First-principles data

magnesium tetraboride (Pnma)
functional: r2SCAN's bands fitted to HSE06's (with spin-orbit coupling)
electronic band gap used (HSE06 hybrid functional, spin-orbit effects included): 0.67 eV

ordered InSb0.5P0.5 (I-42d)
functional: r2SCAN's bands fitted to HSE06's (with spin-orbit coupling)
electronic band gap used (HSE06 hybrid functional, spin-orbit effects included): 0.60 eV